Calculated properties

a-Si<sub>0.1</sub>Al<sub>0.07</sub>Te<sub>0.83</sub>O<sub>1.965</sub> | r2SCAN+rVV10 (remark: a learned potential made the glass; this method failed its lab check; its conductivities tend to be low) | AF thermal conductivity at 300 K 0.527 W m-1 K-1 | heat diffusivity at 300 K 0.257 mm²/s
amorphous Sb22Te32Se24S22 | r2SCAN+rVV10 (remark: a learned potential made the glass; this method failed its lab check; its conductivities tend to be low) | AF thermal conductivity at 300 K 0.152 W m-1 K-1 | heat diffusivity at 300 K 0.119 mm²/s
a-Ge<sub>39</sub>S<sub>61</sub> | r2SCAN+rVV10 (remark: a learned potential made the glass; this method failed its lab check; its conductivities tend to be low) | AF thermal conductivity at 300 K 0.240 W m-1 K-1 | heat diffusivity at 300 K 0.168 mm²/s
a-Hf<sub>0.45</sub>Si<sub>0.28</sub>Mg<sub>0.18</sub>Ti<sub>0.09</sub>O<sub>1.82</sub> | r2SCAN+rVV10 (remark: a learned potential made the glass; this method failed its lab check; its conductivities tend to be low) | AF thermal conductivity at 300 K 0.765 W m-1 K-1 | heat diffusivity at 300 K 0.323 mm²/s
a-In<sub>0.76</sub>Si<sub>0.13</sub>Sn<sub>0.06</sub>W<sub>0.05</sub>O<sub>1.67</sub> | r2SCAN+rVV10 (remark: a learned potential made the glass; this method failed its lab check; its conductivities tend to be low) | AF thermal conductivity at 300 K 0.694 W m-1 K-1 | heat diffusivity at 300 K 0.292 mm²/s
a-Hf<sub>0.91</sub>Zr<sub>0.09</sub>O<sub>x</sub>N<sub>y</sub> (N/(N+O) = 0.07) | r2SCAN+rVV10 (remark: a learned potential made the glass; this method failed its lab check; its conductivities tend to be low) | AF thermal conductivity at 300 K 0.866 W m-1 K-1 | heat diffusivity at 300 K 0.340 mm²/s
a-La<sub>0.61</sub>Ti<sub>0.39</sub>O<sub>1.695</sub> | r2SCAN+rVV10 (remark: a learned potential made the glass; this method failed its lab check; its conductivities tend to be low) | AF thermal conductivity at 300 K 0.778 W m-1 K-1 | heat diffusivity at 300 K 0.342 mm²/s
a-Si<sub>0.77</sub>Ca<sub>0.23</sub>O<sub>x</sub>N<sub>y</sub> (N/(N+O) = 0.52) | r2SCAN+rVV10 (remark: a learned potential made the glass; this method failed its lab check; its conductivities tend to be low) | AF thermal conductivity at 300 K 0.981 W m-1 K-1 | heat diffusivity at 300 K 0.493 mm²/s
amorphous Sb28Si27Se35Te10 | r2SCAN+rVV10 (remark: a learned potential made the glass; this method failed its lab check; its conductivities tend to be low) | AF thermal conductivity at 300 K 0.138 W m-1 K-1 | heat diffusivity at 300 K 0.112 mm²/s
amorphous Ti29Te71 oxide | r2SCAN+rVV10 (remark: a learned potential made the glass; this method failed its lab check; its conductivities tend to be low) | AF thermal conductivity at 300 K 0.619 W m-1 K-1 | heat diffusivity at 300 K 0.287 mm²/s
a-C<sub>0.56</sub>H<sub>0.44</sub> (1.779 g/cc) | r2SCAN+rVV10 (remark: a learned potential made the glass; this method failed its lab check; its conductivities tend to be low) | AF thermal conductivity at 300 K 0.915 W m-1 K-1 | heat diffusivity at 300 K 0.501 mm²/s
a-Lu<sub>0.4</sub>O<sub>0.6</sub> | r2SCAN+rVV10 (remark: a learned potential made the glass; this method failed its lab check; its conductivities tend to be low) | AF thermal conductivity at 300 K 0.726 W m-1 K-1 | heat diffusivity at 300 K 0.307 mm²/s